Within r2SCAN, the (100) B27 titanium monosilicide surface (9.8 Å thin film) is found to have a density of states N(E) averaged over approximately EF ± 0.2 eV of 0.494 states/eV per atom.
Within vdW-DF, SrZn2N2 [P2/m] is found to have a density of states N(E) averaged over approximately EF ± 0.2 eV of 0.188 states/eV per atom.
the (112̄0) NiFe surface [R3̄m, no. 166] (7.6 Å thin film) was studied in PBE, where its density of states N(E) averaged over approximately EF ± 0.2 eV equals 1.108 states/eV per atom, its degree of spin polarisation around EF equals -63.26 % and its maximum local spin moment equals 2.937 μB.
the (010) NbWMo surface [Fmm2, no. 42] (11.2 Å thin film) was studied in PBE, where its density of states N(E) averaged over approximately EF ± 0.2 eV equals 0.728 states/eV per atom.
ordered Ga₀.₅Al₀.₅ [R3̄m, no. 166] was studied in PBE, where its density of states N(E) averaged over approximately EF ± 0.2 eV equals 0.395 states/eV per atom and its average vF equals 14.11 10⁵ m/s.
the (110) MnNiAl₂ surface [P4/mmm, no. 123] (3.9 Å thin film) was studied in LDA, where its density of states N(E) averaged over approximately EF ± 0.2 eV equals 0.674 states/eV per atom, its degree of spin polarisation around EF equals 28.55 % and its maximum local spin moment equals 2.141 μB.
Ni₃Cd₂Sn₂ [C2/m, no. 12] was studied in optB88-vdW, where its density of states N(E) averaged over approximately EF ± 0.2 eV equals 0.578 states/eV per atom.
The (11-20) surface of Si2CGe [R3m] (5.3 Å film) was studied in PW91, where its density of states N(E) averaged over approximately EF ± 0.2 eV equals 0.492 states/eV per atom.
Within PBEsol, the (001) surface of Cu [Fm-3m] (14.3 Å film) is found to have a density of states N(E) averaged over approximately EF ± 0.2 eV of 0.284 states/eV per atom.
the (101̄0) TaMoN₂ surface [P3̄m1, no. 164] (9.9 Å thin film) was studied in PBEsol, where its density of states N(E) averaged over approximately EF ± 0.2 eV equals 0.413 states/eV per atom.
the (001) Ta₂VC₃ surface [Immm, no. 71] (4.7 Å thin film) was studied in PBE, where its density of states N(E) averaged over approximately EF ± 0.2 eV equals 0.754 states/eV per atom.
The (11-20) surface of MgPtO2 [R-3m] (7.4 Å film) was studied in PBE, where its density of states N(E) averaged over approximately EF ± 0.2 eV equals 0.917 states/eV per atom.
Within PBE, Pd2GeSi [P21/m] is found to have a density of states N(E) averaged over approximately EF ± 0.2 eV of 0.250 states/eV per atom.
Within PBEsol, a film with its surfaces parallel to the (110) planes of WSi₂ (tungsten disilicide) (about 11 Å thick, with tantalum in place of the outermost tungsten) is found to have a density of states N(E) averaged over approximately EF ± 0.2 eV of 0.528 states/eV per atom.
Within PBE, NiAs-type SnCu [P6₃/mmc, no. 194] is found to have a density of states N(E) averaged over approximately EF ± 0.2 eV of 0.332 states/eV per atom and an average vF of 11.06 10⁵ m/s.
Within rev-vdW-DF2, TiNbN2 [P-6m2] is found to have a density of states N(E) averaged over approximately EF ± 0.2 eV of 0.482 states/eV per atom and an average vF of 3.508 10⁵ m/s.
the (101̄0) Mg₂Sc surface [P6₃/mmc, no. 194] (8.3 Å thin film) was studied in AM05, where its density of states N(E) averaged over approximately EF ± 0.2 eV equals 1.332 states/eV per atom.
Within PBEsol, the (100) rutile vanadium dioxide surface (4.5 Å thin film) is found to have a density of states N(E) averaged over approximately EF ± 0.2 eV of 0.388 states/eV per atom, a degree of spin polarisation around EF of 97.09 % and a maximum local spin moment of 1.020 μB.
the (112̄0) NiAuSn₂ surface [P3̄m1, no. 164] (10.4 Å thin film) was studied in rSCAN, where its density of states N(E) averaged over approximately EF ± 0.2 eV equals 0.578 states/eV per atom.
Within LDA, NiAl₃ (nickel trialuminide) [C2/m, no. 12] is found to have a density of states N(E) averaged over approximately EF ± 0.2 eV of 0.449 states/eV per atom and an average vF of 6.599 10⁵ m/s.
Y₂CH₂ [P3̄m1, no. 164] was studied in r2SCAN (remark: doubtful), where its density of states N(E) averaged over approximately EF ± 0.2 eV equals 0.055 states/eV per atom.
Within LDA, the (0001) hcp ruthenium metal surface (6.4 Å thin film) is found to have a density of states N(E) averaged over approximately EF ± 0.2 eV of 0.889 states/eV per atom.
the (101̄0) TaSiC₂ surface [P6₃mc, no. 186] (13.9 Å thin film) was studied in PBEsol, where its density of states N(E) averaged over approximately EF ± 0.2 eV equals 0.251 states/eV per atom.
Within LDA, the (0001) hexagonal close-packed nickel surface (8.0 Å thin film) is found to have a density of states N(E) averaged over approximately EF ± 0.2 eV of 1.979 states/eV per atom, a degree of spin polarisation around EF of -81.37 % and a maximum local spin moment of 0.622 μB.